Crystal	Space group	Case	Functional	Remark	Result
hexagonal ZrO	P-62m	+1.5% biaxial strain in the (0001) plane	DFT-PBEsol	-	density of states within about 0.2 eV of the Fermi level 0.070 states/eV per atom; energy relative to the unstrained cell 5.728 meV/atom; mean in-plane stress, positive in tension 4.712 GPa
stannite-type Cu2HgSiTe4	-	+2% uniaxial strain along [100], other dimensions held	DFT-HSE06	-	mean distance to the nearest neighbour 2.605 Å; shortest distance from Cu to its first shell of neighbours 2.609 Å; longest distance from Cu to its first shell of neighbours 2.613 Å
TiPtAl2	P21/m	-	DFT-PBEsol	-	density of states within about 0.2 eV of the Fermi level 0.552 states/eV per atom
sodium titanium lead oxide (NaTi2PbO6)	C2/c, No. 15	-	DFT-r2SCAN	-	volume 15 Å³/atom
Pt-Ir-Ni compound PtIrNi	P3m1, No. 156	-	AM05	-	density of states within about 0.2 eV of the Fermi level 1.787 states/eV per atom; spin polarisation near the Fermi level -8.33 %; largest spin moment on one atom 0.597 μB
CaSnSb2O8	C2/m	on the lattice of CaSnAs2O8	DFT-r2SCAN	-	mean distance to the nearest neighbour 1.922 Å; mean distance from the Sb site to its 4 nearest neighbours 1.876 Å
Ge2H8N2	P21/c	-	PBEsol+D3(BJ)	doubtful	hole mass (harmonic mean over directions) 2.860 m_e
barium zirconium silver oxide (Ba4ZrAgO8)	Cmmm, No. 65	-	SevenNet-0 (machine-learned potential)	-	bulk modulus 87 GPa
yttrium titanium nitride (Y5Ti3N8)	I4/mmm, No. 139	C2/m order with 58% unlike pairs	DFT-r2SCAN	-	density of states within about 0.4 eV of the Fermi level 0.277 states/eV per atom; energy relative to the R-3m order 72.07 meV/atom
yttrium oxide (YO)	Fm-3m, No. 225	-	GW (G0W0 from PBE)	-	calculated band gap 0.0 eV
Cu2CdGeS2Te2	Ama2, No. 40	+0.8% biaxial strain in the (100) plane	MACE-MPA-0 (machine-learned potential)	-	volume 25 Å³/atom
Cr-Rh compound CrRh3	Pm-3m, No. 221	spins tetrahedral	DFT-r2SCAN	-	magnetic moment 0.0 μB/atom
calcium cadmium copper oxide (CaCdCu4O6)	Pmm2, No. 25	-0.5% biaxial strain in the (001) plane	PBEsol+DMFT	-	largest lasting moment of a d shell in the paramagnet 0.833 μB; largest instantaneous moment of a d shell 0.935 μB
Y3ScGeBiS2	Pm	-	r2SCAN+SOC	-	volume 24 Å³/atom
NiAg4Al5	P3m1	-3% biaxial strain in the (0001) plane, other dimensions held	EAM (force field)	doubtful: it relaxed to a cell whose proportions differ from the given one's by over 8%	energy relative to the unstrained cell 24.88 meV/atom; mean in-plane stress, positive in tension -8.700 GPa
palmierite-type Ba3Nb2O8	R-3m, No. 166	-	DFT-r2SCAN	-	hole mass (harmonic mean over directions) 1.709 m_e